Calculations on CsAcSe2 in P6_3/mmc (+1.6% equibiaxial strain in (11-20)) with DFT (r2SCAN) yield a lattice constant a of 4.665 Å, a lattice constant c of 17.11 Å, a density of 5.405 g/cm³, a mean distance to the nearest neighbour of 3.293 Å, a shortest distance from Cs to its first shell of neighbours of 3.729 Å and a longest distance from Cs to its first shell of neighbours of 3.748 Å.
As measured, unstrained NbSe2 (2H, P63/mmc) has a density of 6.3 g/cm³. As measured, unstrained NbSe2 (3R, R3m) has a = 3.45, c = 18.88 Å (phase reported at Nb excess x about 0.11). With r²SCAN+D3(BJ), we obtain for 3R-NbSe2 in R3m (+0.5% biaxial strain in the (0001) plane) a lattice constant a of 3.476 Å, a lattice constant c of 19.11 Å, a density of 6.250 g/cm³, a mean distance to the nearest neighbour of 2.601 Å, a shortest distance from Nb to its first shell of neighbours of 2.599 Å and a longest distance from Nb to its first shell of neighbours of 2.604 Å.
With DFT (PBEsol), we obtain for KAuBr2 in R-3m a lattice constant a of 5.274 Å, a lattice constant c of 22.00 Å, a density of 3.721 g/cm³, a mean distance to the nearest neighbour of 2.612 Å and a mean distance from K to its 6 nearest neighbours of 3.306 Å.
In the lab, MgF2 (P42/mnm) shows a = 4.623, c = 3.052 Å (tetragonal, 298 K) and a density of 3.1 g/cm³ (sellaite). Calculations on rutile MgF2 in P42/mnm (started as rutile) with DFT (r2SCAN) yield a lattice constant a of 4.605 Å, a lattice constant c of 3.035 Å, a density of 3.215 g/cm³, a mean distance to the nearest neighbour of 1.972 Å and a shortest distance from Mg to another atom of 1.972 Å.
Calculations on Na2CuAs in Cmcm (+2% axial strain in the [001] direction) with hybrid DFT (HSE06) yield a lattice constant a of 8.826 Å, a lattice constant b of 7.121 Å, a lattice constant c of 5.445 Å, a density of 3.579 g/cm³, a mean distance to the nearest neighbour of 2.672 Å and a shortest distance from As to its first shell of neighbours of 2.338 Å.
Experiment gives unstrained CuAlS2 (chalcopyrite, I-42d) a density of 3.47 g/cm³. With DFT (r2SCAN), we obtain for copper aluminum disulfide in P6_3/mmc (+2.4% axial strain in the [11-20] direction) a lattice constant a of 3.542 Å, a lattice constant c of 13.62 Å, a density of 3.419 g/cm³, a mean distance to the nearest neighbour of 2.198 Å, a shortest distance from S to its first shell of neighbours of 2.131 Å and a longest distance from S to its first shell of neighbours of 2.131 Å.
Calculations on MgZn2Te3 in P-4m2 with DFT (r2SCAN) yield a lattice constant a of 4.392 Å, a lattice constant c of 18.80 Å, a density of 4.924 g/cm³ and a mean distance to the nearest neighbour of 2.689 Å.
With DFT (r2SCAN), we obtain for Mg2Cd2SeTe3 in Fmm2 a lattice constant a of 9.055 Å, a lattice constant b of 9.061 Å, a lattice constant c of 12.71 Å, a density of 4.683 g/cm³ and a mean distance to the nearest neighbour of 2.690 Å.
With DFT (r2SCAN), we obtain for TaRh2Al in P4/mmm a lattice constant a of 2.885 Å, a lattice constant c of 6.920 Å, a density of 11.93 g/cm³ and a mean distance to the nearest neighbour of 2.624 Å.
Calculations on Sn3GeO8 in P-4m2 (at 10 GPa) with DFT (r2SCAN) yield a lattice constant a of 3.878 Å, a lattice constant c of 9.702 Å, a density of 6.337 g/cm³, a mean distance to the nearest neighbour of 1.949 Å, a shortest distance from O to its first shell of neighbours of 1.832 Å and a longest distance from O to its first shell of neighbours of 2.074 Å.
With DFT (r2SCAN), we obtain for Cs2BaCd2Se4 in C2/m (+2.4% uniaxial strain along [100]) a lattice constant a of 17.86 Å, a lattice constant b of 4.519 Å, a lattice constant c of 8.709 Å, a density of 4.785 g/cm³, a mean distance to the nearest neighbour of 2.949 Å and a shortest distance from Ba to its first shell of neighbours of 3.246 Å.
Calculations on Ca2PdIn in P4/mmm with DFT (r2SCAN) yield a lattice constant a of 3.600 Å, a lattice constant c of 7.639 Å, a density of 5.054 g/cm³ and a mean distance to the nearest neighbour of 3.125 Å.
Calculations on CaClI in C2/m (under 2 GPa pressure) with HSE06+D3 yield a lattice constant a of 13.54 Å, a lattice constant b of 4.262 Å, a lattice constant c of 7.198 Å, a density of 3.523 g/cm³, a mean distance to the nearest neighbour of 2.833 Å and a shortest distance from I to its first shell of neighbours of 3.076 Å.
Calculations on K2FeGeTe4 in I-42m with DFT (r2SCAN) yield a lattice constant a of 8.593 Å, a lattice constant c of 7.121 Å, a density of 4.529 g/cm³, a mean distance to the nearest neighbour of 2.870 Å and a mean distance from K to its 10 nearest neighbours of 3.659 Å.
Calculations on Hf2NbSe6 in R-3 with r²SCAN+D3(BJ) yield a lattice constant a of 6.335 Å, a lattice constant c of 18.59 Å, a density of 7.121 g/cm³, a mean distance to the nearest neighbour of 2.628 Å and a mean distance from Hf to its 6 nearest neighbours of 2.656 Å.
With hybrid DFT (HSE06), we obtain for Sr2PbSnO6 in P21/c (at 12 GPa) a lattice constant a of 5.647 Å, a lattice constant b of 5.713 Å, a lattice constant c of 9.797 Å, a density of 7.672 g/cm³, a mean distance to the nearest neighbour of 2.113 Å and a shortest distance from Sn to its first shell of neighbours of 2.022 Å.